Simulation summary

Q: What does PBEsol give for orthorhombic AuNb2C (Cmcm)?
A: The electronic DOS in a window of about ±0.4 eV centered on the Fermi energy is 0.530 states/eV per atom.

Q: What does r2SCAN give for a neutral Co vacancy (next to 6 Co and 8 Ga) in RhCo4Ga5 (P4/mmm) (40-atom cell)?
A: The electronic DOS in a window of about ±0.4 eV centered on the Fermi energy is 0.415 states/eV per atom, the spin polarization P close to the Fermi level is 14.79 % and the largest on-site spin moment is 0.794 μ_B.

Task: estimate the rev-vdW-DF2 result for MoSi2-type AlCr2.
Answer: electronic DOS in a window of about ±0.4 eV centered on the Fermi energy 0.769 states/eV per atom

Task: estimate the PBEsol result for monoclinic WB (tungsten monoboride) (P21/m).
Answer: electronic DOS in a window of about ±0.4 eV centered on the Fermi energy 0.381 states/eV per atom

Task: estimate the r2SCAN+rVV10 result for a nickel dopant on a cobalt site in tetragonal Co2Ti2Y (I4/mmm) (sublattice concentration 1/10).
Answer: electronic DOS in a window of about ±0.4 eV centered on the Fermi energy 0.751 states/eV per atom

Task: estimate the HSE06 result for a neutral S-on-Au antisite in V4AuC2S (P-6m2) (32-atom cell).
Answer: electronic DOS in a window of about ±0.4 eV centered on the Fermi energy 0.454 states/eV per atom

Q: What does PBEsol give for Ni5AlIn2 (Cmmm)?
A: The electronic DOS in a window of about ±0.4 eV centered on the Fermi energy is 0.565 states/eV per atom and the alloy formation enthalpy from the Cmmm parent compounds Ni5Al3 and Ni5In3 is 26.90 meV per atom.

Q: What does HSE06 give for monoclinic Pd5La3Si (C2/m)?
A: The electronic DOS in a window of about ±0.4 eV centered on the Fermi energy is 0.396 states/eV per atom.

Q: What does HISS give for a tin dopant on a tantalum site in tetragonal Mo3W2Ta (P4/mmm) (sublattice concentration 1/4)?
A: The electronic DOS in a window of about ±0.4 eV centered on the Fermi energy is 0.396 states/eV per atom.

Task: estimate the PBEsol result for orthorhombic Sc4GeTe3 (Cmmm).
Answer: electronic DOS in a window of about ±0.4 eV centered on the Fermi energy 0.482 states/eV per atom

Task: estimate the PBEsol result for a neutral vacancy on the aluminum sublattice (site 4 of 5) in monoclinic Al8CoTi3 (P2/m) (24-atom supercell).
Answer: electronic DOS in a window of about ±0.4 eV centered on the Fermi energy 0.601 states/eV per atom

Q: What does HSE06 give for a neutral vacancy on the tantalum sublattice in tetragonal Au5Ta (P4/mmm) (24-atom supercell)?
A: The electronic DOS in a window of about ±0.4 eV centered on the Fermi energy is 0.354 states/eV per atom.